First-principles data

crystal, space group, case, method, remark, result
Li2MgSnS4, "I-4, No. 82", -, PET-MAD-S 1.6 (machine-learned potential), -, C44 26.96 GPa; νH 0.307; longitudinal sound velocity vl (polycrystalline) 4.844 km s⁻¹; transverse elastic wave velocity in the polycrystal 2.557 km s⁻¹; θD from the mean sound velocity 302.3 K
Ta7W5, "Cmmm, No. 65", -, SOGGA11, -, electronic DOS in a window of about ±0.4 eV centered on the Fermi energy 0.855 states/eV per atom
CaHfN2O8, P-3, -, r2SCAN, -, C33 115.1 GPa; C44 42.28 GPa; νH 0.251; longitudinal sound velocity vl (polycrystalline) 5.072 km s⁻¹; transverse elastic wave velocity in the polycrystal 2.923 km s⁻¹; θD from the mean sound velocity 437.2 K
TaW4MoN6, "P-6m2, No. 187", -, PBEsol, -, computed VBM–CBM gap 0.00 eV
Sr2Ca2Sb2Te, "I4/mmm, No. 139", -, MACE-MPA-0 (machine-learned potential), -, frequency of the lowest Γ-point optical mode (negative values denote imaginary frequencies) -34.35 cm-1
Ti3Si4C7, "R3m, No. 160", (0001) in-plane biaxial strain of +1.6%, PBEsol, doubtful, direction-averaged hole mass mh (harmonic mean) 0.778 m0
TiCoSi, "P-62m, No. 189", (10-10) in-plane biaxial strain of -1.5%, PBEsol, -, atomic volume 12.4 Å³/atom
Ag3Sn4, "P-3m1, No. 164", -, RPA@r2SCAN, -, ΔEf 0.15 eV atom⁻¹